GeSb2Se4, two-dimensional crystal | rev-vdW-DF2 (remark: doubtful) | electron affinity (EA) 5.7 eV
BiSbSe2Te, two-dimensional crystal | PBE+D3(BJ) | electron affinity (EA) 4.6 eV
PtSSe, two-dimensional crystal, bilayer, 0° twist, S atop S | PBE (remark: doubtful) | electron affinity (EA) 4.2 eV
indium gallium selenide InGaSe2, two-dimensional crystal | PBE+D3(BJ) (remark: doubtful) | electron affinity (EA) 4.3 eV
ZrS2, sheet | SCAN | electron affinity (EA) 5.3 eV
PtS2 (platinum(IV) sulfide), two-dimensional crystal, bilayer, 0° twist, S atop S | rev-vdW-DF2 | electron affinity (EA) 4.8 eV
SnS2, sheet, two layers, parallel, S over Sn | PBE+D3(BJ) | electron affinity (EA) 5.4 eV
WS2 (tungsten disulphide), two-dimensional crystal | LAK | electron affinity (EA) 3.8 eV
InTe (indium monotelluride), two-dimensional crystal, bilayer, 180° twist, Te above a hollow site | HSE06@PBE | electron affinity (EA) 3.8 eV
InGaTe2, sheet, two layers, parallel, Te over Te | PBE0+D3(BJ)-ATM (remark: doubtful) | electron affinity (EA) 3.4 eV
MoSe2 (molybdenum diselenide), two-dimensional crystal, bilayer, 0° twist, Se atop Se | r2SCAN | electron affinity (EA) 4.0 eV
MoTe2 (molybdenum ditelluride), two-dimensional crystal, bilayer, 180° twist, Te on top of Mo | PBEsol | electron affinity (EA) 3.0 eV
WSe2, sheet | PBE | electron affinity (EA) 3.3 eV
SbBiSeTe2, two-dimensional crystal, bilayer, 0° twist, Te atop Te | PBE+D3(BJ) (remark: doubtful) | electron affinity (EA) 4.4 eV
BiAsSe2Te, sheet | HSEsol (remark: doubtful) | electron affinity (EA) 4.9 eV
In2SeS, two-dimensional crystal, bilayer, 180° twist, S on top of Se | BLYP+D3(BJ) (remark: doubtful) | electron affinity (EA) 4.3 eV